Computed values

AlGaNSb (R3m, No. 160)
functional: vdW-DF-cx
computed band gap: 0.00 eV

Y3InC (Pm-3m), +2.4% biaxial strain in the (110) plane, other dimensions held
functional: DFT (PBEsol)
ΔE vs. the undeformed cell: 15.83 meV atom⁻¹
mean in-plane stress σ_∥ (positive = tensile): 4.604 GPa